DFT results

| crystal | symmetry | case | theory | largest screened d-shell local moment in the paramagnetic phase [Bohr magnetons] | maximum short-time (τ = 0) d-shell moment [Bohr magnetons] |
|---|---|---|---|---|---|
| Mn3Co3Ni4 | P4mm | Au substituting for Ni (site 4 of 4), 25% Au | PBEsol+DMFT | 3.539 | 3.700 |
| α-vanadium(V) oxide | - | Cu_V, 1/8 substitution | PBEsol+DMFT | 1.499 | 1.620 |